First-principles data

Within MACE-MPA-0 (machine-learned potential), Au<sub>2</sub>CuAg<sub>3</sub>In<sub>8</sub> [P1, no. 1] is found to have a V/N of 22.8 Å³/atom. Within vdW-DF-cx, a substitutional F impurity at the O site (next to 1 Ge and 1 Si) in GeSiN<sub>2</sub>O [Pc, no. 7] (1 of 8 replaced) is found to have a total spin moment m<sub>s</sub> of the cell of 1 Bohr magnetons and a highest spin magnetic moment among all atomic sites of 0.445 Bohr magnetons. CrMoPt<sub>2</sub>Ni<sub>12</sub> [Cmmm, no. 65] was studied in PBEsol, where its N(E) within ~0.4 eV of E<sub>F</sub> equals 1.419 states/eV per atom, its spin polarization ratio near the Fermi energy equals 14.65 %, its Hill shear modulus equals 99.34 GPa, its Hill-averaged Young's modulus equals 261.9 GPa, its maximum phonon frequency at Γ (simulation cell) equals 279.7 cm-1 and its highest spin magnetic moment among all atomic sites equals 1.555 Bohr magnetons. In3GaPSb3 [Cm] was studied in SevenNet-l3i5 (machine-learned potential), where its θ<sub>D</sub> from the mean sound velocity equals 194.5 K. Within PBEsol, a substitutional Si impurity at the As site (site 2 of 5) in Ga<sub>2</sub>Al<sub>4</sub>As<sub>5</sub>Sb [Cm, no. 8] (1 of 15 replaced) is found to have a substitution energy E<sub>sub</sub> of 1.64 eV. Within r2SCAN, the (100) surface plane of MgHg<sub>2</sub>Se<sub>3</sub> [Imm2, no. 44] (film thickness 6.5 Å) is found to have a conduction band minimum below the vacuum level of 4.18 eV. Within PBEsol, Ba<sub>3</sub>CaPt<sub>6</sub>Cu<sub>2</sub> [R3m, no. 160] is found to have a N(E) within ~0.4 eV of E<sub>F</sub> of 0.416 states/eV per atom, a Hill shear modulus of 41.30 GPa, a Hill-averaged Young's modulus of 110.3 GPa, a maximum phonon frequency at Γ (simulation cell) of 205.6 cm-1, a mixing enthalpy with respect to R-3m Ca<sub>2</sub>Pt<sub>3</sub>Cu and R-3m Ba<sub>2</sub>Pt<sub>3</sub>Cu of 13.38 meV atom⁻¹ and a ν (Hill average) of 0.335. In substituting for Mg in Mg3RhPd2Ga3 [P-62m] (1 in 9) was studied in r2SCAN+SOC, where its N(E) within ~0.4 eV of E<sub>F</sub> equals 0.379 states/eV per atom. Within PBEsol+SOC, the (11-20) surface plane of UPt [R-3m, no. 166] (film thickness 5.7 Å) is found to have a N(E) within ~0.2 eV of E<sub>F</sub> of 2.488 states/eV per atom, a highest spin magnetic moment among all atomic sites of 1.340 Bohr magnetons and a maximum absolute m<sub>orb</sub> over all atomic sites of 0.941 Bohr magnetons. The (10-10) surface plane of Zr<sub>2</sub>V<sub>3</sub>Ir [P6<sub>3</sub>/mmc, no. 194] (film thickness 13.3 Å) was studied in r2SCAN+SOC, where its N(E) within ~0.2 eV of E<sub>F</sub> equals 1.114 states/eV per atom. Within HISS, neutral Mg on the Ga site in Mg<sub>2</sub>Co<sub>3</sub>Ga [R-3m, no. 166] (calculated in a cell of 24 atoms) is found to have a N(E) within ~0.4 eV of E<sub>F</sub> of 0.203 states/eV per atom, a spin polarization ratio near the Fermi energy of 40.18 %, a total spin moment m<sub>s</sub> of the cell of 22.56 Bohr magnetons and a highest spin magnetic moment among all atomic sites of 1.960 Bohr magnetons. A sheet of Ga2Te5 [Cmc21] (1 layer) was studied in r2SCAN+D3(BJ), where its cleaving energy equals 0.30 J m-2. The (100) surface of Ti2Te [C2/m] (14.1 Å film) was studied in v2-sregTM, where its electron work function equals 4.05 eV. Within r2SCAN+rVV10, a neutral interstitial Ne atom in BaNi<sub>3</sub>Zn<sub>2</sub> [P6/mmm, no. 191] (calculated in a cell of 36 atoms) is found to have a N(E) within ~0.4 eV of E<sub>F</sub> of 0.461 states/eV per atom. The (10-10) surface plane of GdCuIn [P-62m, no. 189] (film thickness 19.2 Å) was studied in PBEsol, where its magnetic moment equals 2.42 Bohr magnetons per atom. A substitutional P impurity at the S site in Ag<sub>3</sub>VSSe<sub>3</sub> [R3m, no. 160] (1 of 4 replaced) was studied in LAK (remark: doubtful: it includes the strain energy of another functional's geometry), where its substitution energy E<sub>sub</sub> equals 1.64 eV. Within WC, ZrTi<sub>2</sub>Pd<sub>3</sub>GeSi<sub>2</sub> [Cm, no. 8] is found to have a harmonic average of the effective mass of holes over crystal directions of 0.795 mₑ. Mg<sub>2</sub>TaPd<sub>9</sub> [P4/mmm, no. 123] was studied in r2SCAN, where its a equals 3.928 angstrom and its lattice constant c equals 11.84 angstrom. rock-salt ZrN [Fm-3m] was studied in PBEsol, where its reflectivity at 589 nm equals 93.44 %, its n(589 nm) equals 0.185, its k (589 nm) equals 3.139, its n(193 nm) equals 2.563 and its k (193 nm) equals 1.802. A substitutional Zr impurity at the Hf site (site 4 of 5) in MgHf<sub>12</sub>In<sub>3</sub> [P4/mmm, no. 123] (8.33% Zr-doped) was studied in r2SCAN+SOC, where its N(E) within ~0.4 eV of E<sub>F</sub> equals 0.833 states/eV per atom. A substitutional Y impurity at the Ca site (15-fold site) in Ca<sub>3</sub>Cu<sub>8</sub>Ga<sub>3</sub> [P-1, no. 2] (1 of 6 replaced) was studied in r2SCAN+SOC, where its N(E) within ~0.4 eV of E<sub>F</sub> equals 0.412 states/eV per atom. Within PBEsol, a neutral vacancy on the O sublattice (site 3 of 4) in MgZn<sub>6</sub>O<sub>7</sub> [Imm2, no. 44] (28-atom supercell, referenced to the pure elements) is found to have a formation energy of 3.81 eV. Within LDA, the (100) surface of YRu2GeSi [I4mm] (8.3 Å film) is found to have an electron work function of 4.65 eV. A substitutional Pb impurity at the Ga site in BaSr<sub>2</sub>GaO<sub>4</sub>F [I4/mcm, no. 140] (1 of 4 replaced) was studied in DD-r2SCANH (remark: doubtful), where its theoretical largest E<sub>g</sub> near the Fermi energy equals 2.788 eV. A (010) film of TlCdSb (about 10 Å thick, with Hg for the outermost Tl) was studied in vdW-DF-C09, where its N(E) within ~0.2 eV of E<sub>F</sub> equals 0.391 states/eV per atom. In<sub>3</sub>Ga<sub>5</sub>As<sub>7</sub>Sb [P1, no. 1] was studied in r2SCAN, where its a equals 4.149 angstrom, its cell parameter along the b axis equals 9.289 angstrom and its lattice constant c equals 11.09 angstrom. Within PBEsol, YCoNi3Sn6 [Cm] is found to have a formation energy of -0.35 eV/atom. A neutral Nb-on-Ru antisite (next to 8 Nb and 6 Ru) in Nb4Ru5Zn [P4/mmm] (40-atom cell, from the pure elements) was studied in optB86b-vdW (remark: doubtful: it includes the strain energy of another functional's geometry), where its formation energy equals -0.37 eV. Within r2SCAN, the (100) surface plane of V<sub>5</sub>Al<sub>3</sub> [I-4m2, no. 119] (film thickness 3.7 Å) is found to have a N(E) within ~0.2 eV of E<sub>F</sub> of 0.846 states/eV per atom. A neutral La self-interstitial in La<sub>5</sub>Zn<sub>2</sub>Sn [I4/mcm, no. 140] (calculated in a cell of 32 atoms) was studied in PBEsol, where its N(E) within ~0.4 eV of E<sub>F</sub> equals 1.057 states/eV per atom. Within PET-OMAD-S (machine-learned potential), Hf<sub>2</sub>Zn<sub>3</sub> [Cmcm, no. 63] is found to have a V/N of 16.7 Å³/atom. Within SG4, a two-dimensional (2D) nanosheet of InGeTe<sub>3</sub> [P-31m, no. 162] (1L nanosheet) (remark: doubtful) is found to have a harmonic average of the effective mass of holes over crystal directions of 0.238 mₑ.